Simulation summary

At the G0W0@ωB97X-D3(BJ)//ωB97X-D3(BJ) level, gaseous In(OiPr)3 (name: triisopropoxoindium) (remark: not checked against measurements) shows an ionisation energy of occupied level 2, counted from the highest, degenerate levels grouped of 10.0 eV, an ionisation energy of occupied level 3, counted from the highest, degenerate levels grouped of 10.2 eV, an ionisation energy of occupied level 4, counted from the highest, degenerate levels grouped of 10.9 eV, an ionisation energy of occupied level 5, counted from the highest, degenerate levels grouped of 12.5 eV, an ionisation energy of occupied level 6, counted from the highest, degenerate levels grouped of 12.7 eV and an ionisation energy of occupied level 7, counted from the highest, degenerate levels grouped of 13.0 eV.
According to G0W0@ωB97X-D3(BJ)//ωB97X-D3(BJ), gaseous ZnH(OSiMe3) (name: hydrido(trimethylsiloxo)zinc) (remark: not checked against measurements) has an ionisation energy of occupied level 2, counted from the highest, degenerate levels grouped of 11.8 eV, an ionisation energy of occupied level 3, counted from the highest, degenerate levels grouped of 11.9 eV, an ionisation energy of occupied level 4, counted from the highest, degenerate levels grouped of 12.0 eV, an ionisation energy of occupied level 5, counted from the highest, degenerate levels grouped of 13.0 eV, an ionisation energy of occupied level 6, counted from the highest, degenerate levels grouped of 13.4 eV and an ionisation energy of occupied level 7, counted from the highest, degenerate levels grouped of 13.8 eV.
At the G0W0@ωB97X-D3(BJ)//ωB97X-D3(BJ) level, gaseous SnCl4(NMe3) (name: tetrachloro(trimethylamine)tin) (remark: not checked against measurements) shows an ionisation energy of occupied level 2, counted from the highest, degenerate levels grouped of 11.1 eV, an ionisation energy of occupied level 3, counted from the highest, degenerate levels grouped of 11.5 eV, an ionisation energy of occupied level 4, counted from the highest, degenerate levels grouped of 11.7 eV, an ionisation energy of occupied level 5, counted from the highest, degenerate levels grouped of 12.0 eV, an ionisation energy of occupied level 6, counted from the highest, degenerate levels grouped of 13.1 eV and an ionisation energy of occupied level 7, counted from the highest, degenerate levels grouped of 13.6 eV.
At the G0W0@ωB97X-D3(BJ)//ωB97X-D3(BJ) level, gaseous Sb(SMe)3 (name: tris(methanethiolato)antimony) (remark: not checked against measurements) shows an ionisation energy of occupied level 2, counted from the highest, degenerate levels grouped of 9.0 eV, an ionisation energy of occupied level 3, counted from the highest, degenerate levels grouped of 9.8 eV, an ionisation energy of occupied level 4, counted from the highest, degenerate levels grouped of 10.8 eV, an ionisation energy of occupied level 5, counted from the highest, degenerate levels grouped of 12.3 eV, an ionisation energy of occupied level 6, counted from the highest, degenerate levels grouped of 12.3 eV and an ionisation energy of occupied level 7, counted from the highest, degenerate levels grouped of 13.3 eV.
At the G0W0@ωB97X-D3(BJ)//ωB97X-D3(BJ) level, gaseous ZnH(SMe) (name: hydrido(methanethiolato)zinc) (remark: not checked against measurements) shows an ionisation energy of occupied level 2, counted from the highest, degenerate levels grouped of 10.1 eV, an ionisation energy of occupied level 3, counted from the highest, degenerate levels grouped of 12.0 eV, an ionisation energy of occupied level 4, counted from the highest, degenerate levels grouped of 12.7 eV, an ionisation energy of occupied level 5, counted from the highest, degenerate levels grouped of 15.0 eV, an ionisation energy of occupied level 6, counted from the highest, degenerate levels grouped of 15.1 eV and an ionisation energy of occupied level 7, counted from the highest, degenerate levels grouped of 17.4 eV.
According to G0W0@ωB97X-D3(BJ)//ωB97X-D3(BJ), gaseous InCl3(NHMe2) (name: trichloro(dimethylamine)indium) (remark: not checked against measurements) has an ionisation energy of occupied level 2, counted from the highest, degenerate levels grouped of 11.3 eV, an ionisation energy of occupied level 3, counted from the highest, degenerate levels grouped of 12.3 eV, an ionisation energy of occupied level 4, counted from the highest, degenerate levels grouped of 12.4 eV, an ionisation energy of occupied level 5, counted from the highest, degenerate levels grouped of 14.7 eV, an ionisation energy of occupied level 6, counted from the highest, degenerate levels grouped of 14.7 eV and an ionisation energy of occupied level 7, counted from the highest, degenerate levels grouped of 14.8 eV.
At the G0W0@ωB97X-D3(BJ)//ωB97X-D3(BJ) level, gaseous [AlMe2(OiPr)]2 (name: isopropoxodimethylaluminium dimer) (remark: not checked against measurements) shows an ionisation energy of occupied level 2, counted from the highest, degenerate levels grouped of 9.6 eV, an ionisation energy of occupied level 3, counted from the highest, degenerate levels grouped of 10.5 eV, an ionisation energy of occupied level 4, counted from the highest, degenerate levels grouped of 11.0 eV, an ionisation energy of occupied level 5, counted from the highest, degenerate levels grouped of 11.4 eV, an ionisation energy of occupied level 6, counted from the highest, degenerate levels grouped of 11.8 eV and an ionisation energy of occupied level 7, counted from the highest, degenerate levels grouped of 12.6 eV.
At the G0W0@ωB97X-D3(BJ)//ωB97X-D3(BJ) level, gaseous AlMe(AsH3) (name: (arsine)(methyl)aluminium) (remark: not checked against measurements) shows an ionisation energy of occupied level 2, counted from the highest, degenerate levels grouped of 10.3 eV, an ionisation energy of occupied level 3, counted from the highest, degenerate levels grouped of 12.3 eV, an ionisation energy of occupied level 4, counted from the highest, degenerate levels grouped of 13.3 eV, an ionisation energy of occupied level 5, counted from the highest, degenerate levels grouped of 13.8 eV, an ionisation energy of occupied level 6, counted from the highest, degenerate levels grouped of 21.2 eV and an ionisation energy of occupied level 7, counted from the highest, degenerate levels grouped of 21.4 eV.
According to G0W0@ωB97X-D3(BJ)//ωB97X-D3(BJ), gaseous Mg(EtCp)F (name: (ethylcyclopentadienyl)fluoromagnesium) (remark: not checked against measurements) has an ionisation energy of occupied level 2, counted from the highest, degenerate levels grouped of 9.1 eV, an ionisation energy of occupied level 3, counted from the highest, degenerate levels grouped of 12.6 eV, an ionisation energy of occupied level 4, counted from the highest, degenerate levels grouped of 12.8 eV, an ionisation energy of occupied level 5, counted from the highest, degenerate levels grouped of 13.3 eV, an ionisation energy of occupied level 6, counted from the highest, degenerate levels grouped of 13.4 eV and an ionisation energy of occupied level 7, counted from the highest, degenerate levels grouped of 13.8 eV.
According to G0W0@ωB97X-D3(BJ)//ωB97X-D3(BJ), gaseous AlH(NMe2)2 (name: bis(dimethylamido)hydridoaluminium) (remark: not checked against measurements) has an ionisation energy of occupied level 2, counted from the highest, degenerate levels grouped of 8.9 eV, an ionisation energy of occupied level 3, counted from the highest, degenerate levels grouped of 11.4 eV, an ionisation energy of occupied level 4, counted from the highest, degenerate levels grouped of 11.6 eV, an ionisation energy of occupied level 5, counted from the highest, degenerate levels grouped of 12.9 eV, an ionisation energy of occupied level 6, counted from the highest, degenerate levels grouped of 13.0 eV and an ionisation energy of occupied level 7, counted from the highest, degenerate levels grouped of 13.3 eV.